| formula | symmetry | case | theory | remark | result |
|---|---|---|---|---|---|
| monoclinic Li2GaScO4 | #10 | - | DFT (r2SCAN) | - | conduction-band effective mass 0.54 m₀ |
| tetragonal ScZr2Al | #123 | - | DFT (LDA) | without LO-TO splitting | highest Γ-point phonon frequency 291 cm^-1 |
| monoclinic Sc3PS2 | #12 | - | DFT (r2SCAN) | - | a 6.429 Å; length of lattice vector b 3.714 Å; unit-cell parameter c 9.092 Å; ρ 3.518 g/cm³; average nearest-neighbor distance 2.606 Å; average bond length from P to its 6 closest atoms 2.598 Å |
| zinc-blende GaSb | F-43m | +0.8% biaxial strain in the (111) plane | DFT-PBEsol | - | average volume per atom 29 A^3/atom |
| Co4Ni2AlIn5 | I4/mmm | - | DFT (r2SCAN) | - | a 4.229 Å; unit-cell parameter c 19.19 Å; ρ 9.233 g/cm³; average nearest-neighbor distance 2.627 Å |
| ZrSn3S4Se4 | P3m1 | - | HSE06+D3(BJ) | - | calculated smallest direct gap 1.122 eV |
| monoclinic LaPdGa | #12 | - | SevenNet-l3i5 (machine-learned potential) | without LO-TO splitting | highest Γ-point phonon frequency 186 cm^-1 |
| monoclinic ordered BaSe0.2S0.6Te0.2 | #8 | - | PET-MAD-S 1.6 (machine-learned potential) | - | shear modulus (VRH average) 24.37 GPa; VRH-averaged elastic modulus E 60.79 GPa; VRH Poisson's ratio 0.247; speed of sound (longitudinal, polycrystalline) 3.974 km s⁻¹; vt (polycrystal) 2.303 km s⁻¹; θD from elastic constants 231.0 K |